Computed values

formula  symmetry  theory  formation energy per atom [eV per atom]
In<sub>2</sub>Ga<sub>3</sub>Al<sub>3</sub>N<sub>8</sub>  Pm  PET-OMAD-S (machine-learned potential)  -0.72